First-principles data

[PBEsol+DMFT] BiTi (space group P4/nmm), 2D sheet, layer number N = 1: long-time d-shell moment in the paramagnet (maximum over sites) = 0.178 Bohr magnetons, highest instantaneous on-site magnetic moment of the d electrons = 1.665 Bohr magnetons, quasiparticle mass renormalisation = 1.182
[rev-vdW-DF2] NbBSe (space group R3̄m) (remark: doubtful): near-Fermi-level density of states (DOS, window half-width ≈ 0.4 eV) = 0.206 states/eV per atom
[HSEsol] Mo2IrNiGe2 (space group P-4m2), (001) surface, 18.9 Å film: total magnetic moment per atom = 0.33 μ_B/atom
[OFR2] Ti₅Ge (space group Cmmm), (010) surface plane, 6.4-Å-thick slab: near-Fermi-level density of states (DOS, window half-width ≈ 0.2 eV) = 2.023 states/eV per atom
[r2SCAN] CuCoHf₂Ge₂ (space group P3m1), (112̄0) surface plane, 4.1-Å-thick slab: work function = 4.33 eV
[HSE06] Ge₂TeS₂ (space group Cc): a-axis lattice constant = 9.438 Å, lattice constant b = 14.82 Å, lattice constant c = 6.872 Å
[HSE06] full-Heusler SnPd₂Sc, Ti_Sc center, sublattice concentration 1/8 (remark: doubtful: it includes the strain energy of another functional's geometry): substitution energy = 1.08 eV
[PET-MAD-S 1.6 (machine-learned potential)] VTi₃C₃ (space group Cmcm), (001) surface plane, 4.3-Å-thick slab: specific surface energy = 2.01 J/m²
[HISS] Zn₅Co₆Hf, slab model of the (010) surface, ~12 Å thick ({110} of the parent cubic lattice) (remark: doubtful: a missing or small moment may come from starting with too little spin, or none): near-Fermi-level density of states (DOS, window half-width ≈ 0.2 eV) = 0.369 states/eV per atom
[r2SCAN] La2RhNiB2N2 (space group P-4m2): near-Fermi-level density of states (DOS, window half-width ≈ 0.4 eV) = 0.281 states/eV per atom
[HSE06] Ca2Rh3As (space group R-3m), neutral H interstitial, 24-atom cell: near-Fermi-level density of states (DOS, window half-width ≈ 0.4 eV) = 0.363 states/eV per atom
[r2SCAN] Cu₂LaSrAs₂ (space group P3̄m1), (112̄0) surface plane, 6.2-Å-thick slab: specific surface energy = 1.09 J/m²